Calculated properties

## a C vacancy with added 3 H near the interface of nitrided SiO2 on the polar faces of 4H-SiC, 3.8 Å into the 4H-SiC from interface 1, the Si face, (0001), of 4H-SiC against nitrided SiO2
TASK results
remark: one site in one model; shallow levels aren't counted
stable charge state in the p-type limit (E$_F$ at the top of the 4H-SiC valence band): 1 e
thermodynamically stable charge state with the Fermi level at the 4H-SiC CBM: -1 e